Computed values

Rh$_{4}$Y$_{4}$Si$_{7}$ [Pmma, #51] | r2SCAN | energy of formation: -1.03 eV/atom
BeCo$_{2}$Ta$_{3}$ [Fd-3m, #227] | r2SCAN | net moment: 0.00 μB/atom
SnSrSe$_{2}$ [Pmm2, #25] | r2SCAN+rVV10 | volume: 29.1 Å³/atom
AgRb$_{3}$O$_{2}$ [Ibam, #72] | r2SCAN | density: 4.59 g/cm³ | energy above competing phases: 53 meV/atom | cohesive energy: 2.76 eV/atom
NiPtSi2S2 [P21] | r2SCAN | volume: 15.2 Å³/atom
copper(II) nitrate [P2$_{1}$/c, #14] | constrained RPA (on PBEsol's bands without spin) | repulsion U in the frontier d bands by constrained RPA: 3.1 eV | ratio U/W of the frontier d bands by constrained RPA: 2.64 | ratio of the cost of moving an electron between two ions to its orbitals' spread by hopping: 2.81
AlAg$_{2}$Li [Fm-3m, #225] | r2SCAN | shear modulus: 37 GPa | Young's modulus: 96 GPa
VMg$_{3}$O$_{4}$ [R-3m, #166] | r2SCAN, quasi-harmonic to first order | mean linear thermal expansion at 300 K by r2SCAN: 9.4 10⁻⁶/K | mean linear thermal expansion from 300 to 1000 K by r2SCAN: 11.6 10⁻⁶/K | mean Grüneisen parameter at 300 K by r2SCAN: 1.44 | thermal pressure coefficient at 300 K by r2SCAN: 4.67 MPa/K